Simulation summary

According to r2SCAN+rVV10, a full inhibitor layer of pinacolborane (bound by HBpin → BC6H12O2* + ½ H2) on clean Mo(110) (1.54 nm² periodic slab, molecular surface concentration 2.6 nm⁻²) (remark: this form may be reached only by further steps) has a mean surface-adsorbate B-Mo bond length of 2.36 Å, a mean surface-adsorbate O-Mo bond length of 2.23 Å, a mean surface-adsorbate C-Mo bond length of 2.39 Å, a mean Bader charge of the largest adsorbed fragment of a molecule of -1.24 e and an inhibitor-induced change in the dipole moment of the cell, relative to the uninhibited surface, positive if its positive end points away from the surface of 1.85 e Å.